[vdW-DF] ordered Sc₁.₅Al₀.₅BN₃ [Amm2] (remark: doubtful: it includes the strain energy of another functional's geometry): formation energy = -0.99 eV per atom
[MACE-MPA-0 (machine-learned potential)] CrTi2TaC4 [Cmmm]: formation energy = -0.62 eV per atom
[SevenNet-l3i5 (machine-learned potential)] ZnLaSbSe [P4/nmm] (remark: doubtful: it relaxed to a cell whose proportions differ from the given one's by over 8%): formation energy = -1.04 eV per atom
[DFT (PBE)] Al₂CoRh [P4/mmm]: formation energy = -0.83 eV per atom